DFT results

| formula | symmetry | case | theory | result |
|---|---|---|---|---|
| ε-Ag3Sn | Pmmn | - | r2SCAN+D3(BJ)-ATM | near-Fermi-level density of states (DOS, window half-width ≈ 0.4 eV) 0.260 states/eV per atom |
| Ge4SeSTe2 | Pm | 1 + 1 superlattice | rev-vdW-DF2 | formation energy per atom -0.14 eV per atom |